DFT results

- 2H-TaS2 [P63/mmc]: MACE-MPA-0 (machine-learned potential) (remark: doubtful: it includes the strain energy of another functional's geometry) relative total energy (P-6m2 phase taken as zero) 6.16 meV per atom
- rhombohedral MoMn₂N [R-3m, rhombohedral]: r2SCAN meta-GGA (remark: not the ground state; doubtful: it includes the strain energy of another functional's geometry) relative total energy (P-6m2 phase taken as zero) -179.8 meV per atom